Calculations on NaCl-type mercuric selenide (starting from the I4/mmm structure) with optB88-vdW yield a formation enthalpy of -0.1 eV per atom. Measurements on HgSe (F-43m) find a formation enthalpy of -43.3 kJ/mol.